the tetragonal Fe1 Mn1 Ni3 Pt1(110) surface (space group #99) (7.4 Å thick layer) was studied in SOGGA, where its density of states within about 0.2 eV of the Fermi level equals 1.068 states/eV per atom, its spin polarisation near the Fermi level equals -39.31 % and its largest spin moment on one atom equals 3.863 μB.